Computed values

According to r2SCAN, Ba5Mg4Ga(101) surface [P4/mmm] (8.1 Å thin film) has a specific surface energy of 0.47 J m⁻².
At the r2SCAN level, the (110) surface of Hf3ZrPd2 [P4mm] (4.6 Å film) shows a specific surface energy of 1.90 J m⁻².
At the HSE06 level, Ag2CuIn4(100) surface [C2/m] (11.9 Å thin film) (remark: doubtful: it includes the strain energy of another functional's geometry) shows a specific surface energy of 0.71 J m⁻².
At the PBEsol level, the (110) surface of AuSn4Sb2 [C2/m] (7.9 Å film) shows a specific surface energy of 0.33 J m⁻².
According to r2SCAN+SOC, CaPb2Te3(11-20) surface [P-3m1] (11.3 Å thin film) (remark: doubtful: it includes the strain energy of another functional's geometry) has a specific surface energy of 0.45 J m⁻².
At the r2SCAN+SOC level, CaYAgS3(100) surface [P2_1/m] (7.3 Å thin film) (remark: doubtful: it includes the strain energy of another functional's geometry) shows a specific surface energy of 0.93 J m⁻².
At the r2SCAN+SOC level, Au2SnBi(100) surface [Pmmn] (4.4 Å thin film) (remark: doubtful: it includes the strain energy of another functional's geometry) shows a specific surface energy of 0.54 J m⁻².
At the r2SCAN level, the (001) surface of ScCuGa2 [Cmcm] (9.5 Å film) shows a specific surface energy of 1.67 J m⁻².